First-principles data

compound; system; functional; remark; harmonic frequency [cm^-1]
α-cristobalite SiO₂(101) slab bearing 4.9 single silanols (≡Si-OH) per square nanometer of surface; "band of the antisymmetric Mo-Cl stretch of Cl bonded to Mo (the higher in wavenumber of 2 such; one mode per cell) at the reacting site before the step O-MoCl4* + AlMe3 → O-MoMeCl3* + AlMe2Cl (earlier: MoCl5 binds at O-H and loses Cl as HCl), simulation cell of 1.6 nm²"; PBEsol; such values missed their lab check in r2SCAN+rVV10; 435